Computed values

According to r2SCAN+rVV10, ML NbOCl2 (structure type: NbOI2) (at -1% biaxial strain, relaxed from a polar start) (remark: not checked against measurements) has a 2D stress along the axis of the metal–oxygen chains, tensile taken as positive of -1.30 N/m and a σ_2D along the halogen-bridged axis (tensile > 0) of -0.81 N/m.
At the r2SCAN+rVV10 level, an NbOI2-type monolayer of NbOBr2 (at +2% strain along the metal-oxygen chain axis with the other axis held, relaxed from a polar start) (remark: not checked against measurements) shows a 2D stress along the axis of the metal–oxygen chains, tensile taken as positive of 1.92 N/m and a σ_2D along the halogen-bridged axis (tensile > 0) of 0.10 N/m.